Simulation summary

[LDA] BaTe (barium monotelluride), film with its surfaces parallel to the (110) planes, thickness ~10 Å, Cd replacing the outermost Ba atoms: IP = 5.88 eV
[PBE0@PBE] indium gallium selenide (InGaSe2) (R3m), 2D sheet, 4L (remark: doubtful): IP = 5.62 eV
[r2SCAN+rVV10] γ-InSe (R3m), sheet, 3 layers: IP = 5.76 eV
[PBE] TlCl (thallous chloride) (Fm-3m), (001) facet, 16.3 Å thin film: IP = 5.47 eV
[PBE] Sn2CGe (R3m), (11-20) facet, 3.9 Å thin film: IP = 4.54 eV
[vdW-DF-cx] Sc4AlGaN6 (C2/m), (010) surface, 13.8 Å film: IP = 3.06 eV
[PBE] Bi2O2Se (bismuth oxyselenide) (I4/mmm), (101) facet, 7.4 Å thin film: IP = 4.48 eV; vs measured: Bi2O2Se (I4/mmm): ionisation energy = 5.1 eV (n-type, valence band level)
[HSE06] NaBiSeTe (R3m), (11-20) facet, 8.7 Å thin film: IP = 5.37 eV